compound	case	functional	remark	result
H-saturated Si(100)-2×1 (two H per dimer, one on each Si)	reaction Si-H* + Si2H6 → Si-SiH3* + SiH4 (ligand exchange on a hydrogen-ended surface), 1.18 nm² supercell	HSE06-D3(BJ)//r2SCAN+rVV10 with a ωB97M-V cluster correction	not checked against measurements	energy of adsorption of the unreacted species (exothermic taken as negative) -0.51 eV; reaction energy from separated reactants to separated products -0.38 eV; energy change on going from infinitely separated reactants to surface-bound products, before any desorb -0.58 eV; desorption energy of the gas-phase product 0.21 eV
α-quartz SiO2(0001) with 9.7 F per nm²	etch step (*O)2SiF2 + COF2(g) → (*O)SiF3 + *OCOF (COF2 breaking the Si-O back bond), 1.44 nm² cell	rev-vdW-DF2//r2SCAN+rVV10	not checked against measurements	adsorption energy of the pre-reaction complex (negative if exothermic) -0.21 eV; relative energy of the product (separated reactants = 0) 0.68 eV; relative energy of the product at the best site found (separated reactants as zero) 0.53 eV